Calculations on Co3PdSi8 [Pmmm, #47] with DFT (PBEsol) yield a volumetric mass density of 5.328 g/cc, an average nearest-neighbor distance of 2.311 Å, a lattice constant a of 3.785 Å, a lattice parameter b of 5.530 Å, a unit cell dimension c of 7.563 Å and an average Pd-site bond length (8 nearest neighbors) of 2.452 Å. With DFT (PBEsol), we obtain for La2FeSnS6 [Fm-3m, #225] a volumetric mass density of 5.156 g/cc, an average nearest-neighbor distance of 2.468 Å, a lattice constant a of 9.400 Å and an average Sn-site bond length (6 nearest neighbors) of 2.478 Å. With DFT (PBE), we obtain for AgPb2 [P6/mmm, #191] a volumetric mass density of 10.36 g/cc, an average nearest-neighbor distance of 3.182 Å, a lattice constant a of 5.493 Å, a unit cell dimension c of 3.203 Å and an average Pb-site bond length (11 nearest neighbors) of 3.385 Å. Calculations on NiTa2O6 [P-1, #2] with DFT (PBEsol) yield a volumetric mass density of 7.842 g/cc, an average nearest-neighbor distance of 1.848 Å, a lattice constant a of 4.979 Å, a lattice parameter b of 7.382 Å, a unit cell dimension c of 9.168 Å and a mean first-shell distance at the Ta site of 1.877 Å.